compound & symmetry & theory & result & expt. \\
\hline
CuAlSnS4 & P4122 & hybrid DFT (HSE06) & theoretical E$_{g}$ (direct) 1.83 eV; theoretical band-gap energy (incl. SOC) 1.76 eV & - \\
Ba$_{2}$SiTe$_{4}$ & P2$_{1}$/m & hybrid DFT (HSE06) & theoretical E$_{g}$ (direct) 1.91 eV & - \\
Rb2SnTeSe2 & C2/m & HSE06+D3 & theoretical E$_{g}$ (direct) 2.29 eV; theoretical band-gap energy (incl. SOC) 2.18 eV; mass density 4.40 g/cm^3; signed distance to the hull of all other phases (positive above) 14 meV atom⁻¹ & - \\
Au$_{2}$S & Pn-3m & B3LYP & theoretical E$_{g}$ (direct) 3.21 eV; theoretical band-gap energy (incl. SOC) 2.89 eV; mass density 8.98 g/cm^3 & Au2S (cubic, Pn-3m): density 11 g/cm³ (298 K) \\
ordered AgCd$_{0.5}$Zn$_{1.5}$GaS$_{4}$ & P1 & r²SCANh & theoretical E$_{g}$ (direct) 2.67 eV; theoretical band-gap energy (incl. SOC) 2.66 eV; mass density 4.50 g/cm^3; signed distance to the hull of all other phases (positive above) 8 meV atom⁻¹ & - \\
TiSi$_{2}$O$_{6}$ & C2/c & hybrid DFT (HSE06) & theoretical E$_{g}$ (direct) 5.26 eV & - \\
NiBi$_{2}$O$_{6}$ & P321 & hybrid DFT (HSE06) & theoretical E$_{g}$ (direct) 0.58 eV & - \\
In3GaSb4 & P-43m & hybrid DFT (HSE06) & theoretical E$_{g}$ (direct) 0.40 eV & - \\
Sc$_{6}$TeO$_{12}$ & R-3 & hybrid DFT (HSE06) & theoretical E$_{g}$ (direct) 5.40 eV & - \\
SnGaCo$_{3}$S$_{2}$ & R-3m & hybrid DFT (HSE06) & theoretical E$_{g}$ (direct) 0.53 eV & - \\
BiGaO3 & Pcca & HSE06+D3 & theoretical E$_{g}$ (direct) 3.18 eV; theoretical band-gap energy (incl. SOC) 2.94 eV; mass density 8.03 g/cm^3; signed distance to the hull of all other phases (positive above) 13 meV atom⁻¹ & - \\
ordered In$_{0.5}$GaAl$_{0.5}$O$_{3}$ & C2/c & hybrid DFT (HSE06) & theoretical E$_{g}$ (direct) 3.92 eV; theoretical band-gap energy (incl. SOC) 3.88 eV; mass density 5.69 g/cm^3; signed distance to the hull of all other phases (positive above) 39 meV atom⁻¹ & - \\